Formula & Space group & System & lab value & Theory & Result \\
\hline
Cu & Fm-3m & - & longitudinal speed of sound 5.01 km/s (approximate), transverse speed of sound 2.25 km/s (polycrystal, ultrasonic), Debye temperature 315 K (fcc, mean value) & GFN1-xTB (tight binding) & longitudinal speed of sound in a polycrystal 3.576 km/s; transverse speed of sound in a polycrystal 1.560 km/s; elastic Debye temperature 217.8 K \\
ordered Ge$_{0.25}$Si$_{0.75}$O$_2$ & Cmmm & +1.5% (001) biaxial strain & - & rigid-ion Morse (force field) & volume 8.8 Å³ per atom \\